AlNiRuTi [P4mm] / GGA-PBE / DOS near EF (about ±0.2 eV): 0.378 states/eV per atom / Fermi velocity averaged over the Fermi surface: 3.836 10⁵ m/s
iridium oxide [P42/mnm] / GGA-PBEsol / DOS near EF (about ±0.2 eV): 0.477 states/eV per atom
Li2Mg [Cmcm], (100) surface, 7.3 Å film / GGA-PBE / DOS near EF (about ±0.2 eV): 0.657 states/eV per atom
tungsten digermanide(001) surface [I4/mmm], d_slab = 4.1 Å / WC / DOS near EF (about ±0.2 eV): 1.251 states/eV per atom
cesium graphite(10-10) surface [P6/mmm], d_slab = 4.3 Å / LDA / DOS near EF (about ±0.2 eV): 0.202 states/eV per atom
CoGaHf(10-10) surface [P-62m], d_slab = 6.0 Å / GGA-PBEsol / DOS near EF (about ±0.2 eV): 1.058 states/eV per atom
AlGa4N3P2 [R3m] / LDA / DOS near EF (about ±0.2 eV): 0.046 states/eV per atom
CuNi3Sn2, (001)-oriented film, t_film ≈ 13 Å, surface ∥ parent {001}_tet / revPBE / DOS near EF (about ±0.2 eV): 0.753 states/eV per atom